DFT results

At the LAK on r2SCAN geometries level, an H atom (of a hydroxyl; nearest O at 0.967 and 2.42 Å; its O has Zn at 1.95 Å (which has 4 O), Zn at 2.24 Å (5 O), In at 2.25 Å (6 O)) at interstitial H (charge -1; as a hydroxyl; nearest metals Zn at 2.4 Å, Zn at 2.4 Å, In at 2.5 Å, Ga at 2.6 Å and In at 2.6 Å) in amorphous InGaZnO4 (cooled at 270 K/ps) (remark: such values missed their lab check, which had only other elements; a learned potential made the glass; metals trap two of the electrons, and in HSE06 such forms are almost never as stable as charge +1) shows a quadrupole coupling C_Q of ²H of 0.294 MHz and a field-gradient asymmetry η of 0.02.